SrCaHg2O4 (R-3m, no. 166) | r²SCAN | atomic volume 18.7 Å³/atom
NiInSn (F-43m) | r²SCAN | atomic volume 19.6 Å³/atom
HgGa2S3Br2 (Amm2, no. 38) | r2SCAN+rVV10 | atomic volume 25.0 Å³/atom
Hf2N3H2 (R-3m) | r2SCAN+D4 | atomic volume 10.1 Å³/atom